## clean (0001) surface of ruthenium, reaction Ru(EtCp)2 → C14H17Ru* + H* (by C-H scission; Ru(EtCp)2 = bis(ethylcyclopentadienyl)ruthenium) at a full inhibitor layer of imidazole (bound by imidazole → C3H3N2* + ½ H2; 4.4 per nm²), less one molecule per cell,, 1.57 nm² periodic slab model
r2SCAN+rVV10 results
net Bader charge of the reacting Ru atom at the TS: 0.15 e
net Bader charge of the reacting C atom at the TS: -0.26 e
net Bader charge of the reacting H atom at the TS: -0.06 e

## amorphous InGaZnO4 surface bearing 6.9 OH groups per nm², reaction [C6H5N]H* + Ru(EtCp)2 → [C6H5N]Ru(EtCp)* + EtCpH (Ru(EtCp)2 = bis(ethylcyclopentadienyl)ruthenium) at a full inhibitor layer of aniline (bound by aniline + OH* → C6H6N* + H2O; 4.3 per nm²), less one molecule per cell,, 1.16 nm² supercell, gas pressure 10 Pa
transition-state theory on HSE06-D3(BJ)//r2SCAN+rVV10 results
remark: not checked against measurements; a higher saddle may lie on the way; crowded by its periodic images; one patch of a glass that a learned potential made; the slab has a lower form; with estimated vibrations
log10 of the rate constant from the adsorbed state in s⁻¹ at 250 °C: -31.8

## clean (100) surface of copper, reaction [C6H6N]* + MoCl5 → Cl* + [C6H6N]MoCl4* at a full inhibitor layer of aniline (bound by aniline → C6H6N* + ½ H2; 3.9 per nm²), 1.01 nm² periodic slab model
r2SCAN+rVV10 results
length of the reacting Mo–N bond in the transition-state structure: 2.09 Å
length of the reacting Mo–Cl bond in the transition-state structure: 3.30 Å
length of the reacting Cl–Cu bond in the transition-state structure: 2.22 Å

## amorphous SiO2 surface bearing 4.1 OH groups per nm², reaction O-H* + Ir(MeCp)(chd) → O-Ir(MeCp)(chd·H)* (Ir(MeCp)(chd) = (1,3-cyclohexadiene)(methylcyclopentadienyl)iridium) at a full inhibitor layer of (dimethylamino)trimethylsilane (bound by SiMe3(NMe2) + H* → SiC3H9* + C2H7N; 2.8 per nm²), less one molecule per cell,, 1.45 nm² periodic slab model
ωB97M-V//r2SCAN+rVV10 results
remark: not checked against measurements; one patch of a glass that a learned potential made; the slab has a lower form
transition-state energy relative to the separated reactants: 1.44 eV
transition-state energy relative to the adsorbed state: 2.25 eV
ΔE_TS = E_TS(with inhibitor) − E_TS(without inhibitor), best site on each surface: 1.41 eV
adsorbed-product state energy with respect to the isolated reactants: 0.35 eV